Calculated properties

formula; system; functional; result
rock-salt NpN(001) slab; t_film = 4.8 Å; GGA-PBEsol; "density of electronic states g(E) within roughly 0.2 eV on either side of the Fermi level 3.012 states/eV per atom; DOS spin polarization near EF 96.41 %"
rock-salt TiN; Ti-site Ni, substitution level 1/16; GGA-PBEsol; "density of electronic states g(E) within roughly 0.4 eV on either side of the Fermi level 0.453 states/eV per atom; DOS spin polarization near EF -12.09 %; total spin moment per cell 1.44 μ_B; largest local spin magnetic moment μ_spin 1.046 μ_B"